compound, space group, case, theory, result
Ag2Ni3Sn2, "C2/m, no. 12", [010] axis strained uniaxially by -0.75%, GGA-PBE, lattice constant a 12.05 Å; lattice constant b 4.026 Å; lattice constant c 5.411 Å; density 8.480 g/cm³; mean distance to the nearest neighbour 2.598 Å; shortest distance from Ag to its first shell of neighbours 2.661 Å
HfZrCN, "Cm, no. 8", [100] axis strained uniaxially by +1.6%, DFT-LDA, lattice constant a 10.85 Å; lattice constant b 3.208 Å; lattice constant c 9.116 Å; density 10.31 g/cm³; mean distance to the nearest neighbour 2.267 Å; shortest distance from C to its first shell of neighbours 2.245 Å